According to r²SCAN, the point defect Va_{Sc}^× (site 2 of 2) in lanthanum scandium oxide La3ScO6 in R-3, no. 148 (calculated in a cell of 40 atoms) has an average outward relaxation of the first-neighbor shell around the defect of 0.491 Å and a largest displacement magnitude among host-lattice atoms of 0.543 Å.